Compound, Space group, Case, Method, Remark, Result
Na4Au3Al, I4/mcm, -, r²SCAN, -, bulk modulus 33 GPa
Sr3In3Ga2, Cmcm, -, r²SCAN, -, root-mean-square Fermi velocity 5.45 10⁵ m/s
InYBa₂Te₅, Cmc2₁, -, "MPB, on r²SCAN with the gap of HSE06", -, shortest wavelength at which a waveguide's dispersion is anomalous 1061 nm
ThSrBa₂Te₇ (001), Imm2, -, r²SCAN+rVV10, may be polar, surface energy 0.5 J/m2
NbBa₂N₃, C2/c, -, TASK, -, computed band gap 3.1 eV
InSb3S6, P21/m, -, "a photodiode's simulation (drift-diffusion, with HSE06's gap and carriers and r²SCAN+rVV10's spectrum)", -, photodiode bandwidth 2.07 GHz; bandwidth-efficiency product 1.46 GHz; saturation current density 752.1 A/cm²; quantum efficiency at 980 nm 70 %
Zn₃Mg₂TeS₄, I-4m2, -, Boltzmann equation in r²SCAN, -, "ratio of the best direction's lattice thermal conductivity to the worst's at 300 K by the Boltzmann equation in r2SCAN 2.51; lattice thermal conductivity in its worst direction at 300 K by the Boltzmann equation in r2SCAN 3.54 W/(m K); mean width of the phonons, as a share of their frequency, in r2SCAN at 300 K 1.6 %; mean lattice thermal conductivity at 300 K by the Boltzmann equation in r2SCAN 7.10 W/(m K)"
Lu4Al2O9, P21/c, -, HSE06, -, computed least direct gap 5.79 eV; computed band gap with spin-orbit coupling 5.76 eV
CaCu5-type YCu5, P6/mmm, (21-30) surface, r²SCAN, -, surface energy 1.6 J/m2
Ga₂Fe₃, R-3m, -, r²SCAN, -, energy of formation -0.1 eV/atom
In₂Cu₂TeS₃, C2, -, HSE06, -, computed band gap 1.1 eV
Sr2AgIn3, Cm, -, r²SCAN, -, energy of formation -0.5 eV/atom